Computed values

Formula & Space group & System & Functional & Remark & Result \\
\hline
Ti₅Ge₂Si & Fmmm, #69 & - & PBEsol & - & DOS within ~0.4 eV of EF 1.036 states/eV per atom \\
Y₄CuZn₂Ga & R3̄m, #166 & zinc-site mercury (Hg_{Zn}), 1 in 8 & r²SCAN & - & DOS within ~0.4 eV of EF 0.724 states/eV per atom \\
Cs₂InF₅ & P4/mmm, #123 & neutral indium vacancy (V_{In}), 32-atom cell & HSE06 & - & computed widest gap in the density of states around EF 4.742 eV; computed HOMO-LUMO energy gap ΔEHL 1.117 eV; total spin magnetic moment of the cell 3 Bohr magnetons; largest local spin magnetic moment μ_spin 0.744 Bohr magnetons \\
Zr₂Ni₄GaSb & C2/m, #12 & - & SevenNet-l3i5 (machine-learned potential) & - & mean atomic volume 15 Å³ per atom \\
WMo₂VTe₈ & P6̄m2, #187 & - & PBEsol+DMFT & - & maximum PM-phase persistent d-shell moment 0.788 Bohr magnetons; maximum equal-time d-shell moment 2.011 Bohr magnetons \\
La2Sc2Ge2N & I4/mmm & (100) surface, 6.5 Å film & PBEsol & - & DOS within ~0.2 eV of EF 0.998 states/eV per atom \\
ZrSn4S10 & - & P substituting for S (site 2 of 5) in a sheet, 1 in 20 & optB86b-vdW & doubtful & CBM depth below vacuum 6.2 eV \\
Mg₃RhPt₂ & P3̄m1, #164 & neutral platinum-on-magnesium antisite defect (Pt_{Mg}) (next to 7 Pt and 1 Rh), 48-atom cell & PBEsol & - & DOS within ~0.4 eV of EF 0.298 states/eV per atom \\